Computed values

Task: estimate the DFT (PBE) result for ordered Sc0.8Ga0.2N (C2/m, monoclinic).
Answer: mean Ga-site bond distance (CN = 6) 2.222 Å